Calculated properties

When Mo2SSe3 (P3m1) (-1.5% biaxial strain in the (0001) plane) is calculated with r²SCAN+D3(BJ), the lowest optical phonon at the zone centre (negative if imaginary) is 27.99 cm⁻¹.

When Cr3In (Pm-3n) is calculated with BEEF-vdW, the lowest optical phonon at the zone centre (negative if imaginary) is 65.75 cm⁻¹.

We ran DFT (PBEsol) on TiIr₂Al₅ (I4/mmm, no. 139) and found that its lowest optical phonon at the zone centre (negative if imaginary) is 109.6 cm⁻¹.

We ran MACE-MPA-0 (machine-learned potential) on Hf₄Ru₅Ga (P4/mmm, no. 123) and found that its lowest optical phonon at the zone centre (negative if imaginary) is 48.76 cm⁻¹.

When InBN₂ (P3̄m1, no. 164) is calculated with PET-OMat-S (machine-learned potential), the lowest optical phonon at the zone centre (negative if imaginary) is -589.8 cm⁻¹.

When Hf₂NbSb (Ama2, no. 40) is calculated with PET-OMAD-S (machine-learned potential), the lowest optical phonon at the zone centre (negative if imaginary) is 81.44 cm⁻¹.

When FePd (iron palladium) (R3̄m, no. 166) is calculated with DFT (PBEsol), the lowest optical phonon at the zone centre (negative if imaginary) is 119.1 cm⁻¹.

When AlBN₂ (R3m, no. 160) (at the lattice parameters of GaBN₂) is calculated with PET-OMAD-S (machine-learned potential), the lowest optical phonon at the zone centre (negative if imaginary) is 300.9 cm⁻¹.

We ran MACE-MPA-0 (machine-learned potential) on Ca3RhO6 (Fm-3m) and found that its lowest optical phonon at the zone centre (negative if imaginary) is -226.2 cm⁻¹.

We ran MACE-MPA-0 (machine-learned potential) on VTi₂Si₂C₅ (P3m1, no. 156) and found that its lowest optical phonon at the zone centre (negative if imaginary) is 80.33 cm⁻¹.

When Ga₂Al₂SbAs₃ (P3m1, no. 156) is calculated with MACE-MPA-0 (machine-learned potential), the lowest optical phonon at the zone centre (negative if imaginary) is 45.60 cm⁻¹.

We ran DFT (PBEsol) on Ag₇Al (Pmmm, no. 47) and found that its lowest optical phonon at the zone centre (negative if imaginary) is 53.73 cm⁻¹.

We ran hybrid DFT (HSE06) on Ba₃Si₂Ge₂ (Immm, no. 71) and found that its lowest optical phonon at the zone centre (negative if imaginary) is -49.68 cm⁻¹.

When TaRuAgAl (F4̄3m, no. 216) is calculated with MACE-MPA-0 (machine-learned potential), the lowest optical phonon at the zone centre (negative if imaginary) is 105.5 cm⁻¹.

We ran PET-MAD-S 1.6 (machine-learned potential) on WRh₃ (I4/mmm, no. 139) and found that its lowest optical phonon at the zone centre (negative if imaginary) is 103.3 cm⁻¹.

We ran DFT (PBEsol) on ScTiNi₄Al₂ (P6̄m2, no. 187) and found that its lowest optical phonon at the zone centre (negative if imaginary) is 106.1 cm⁻¹.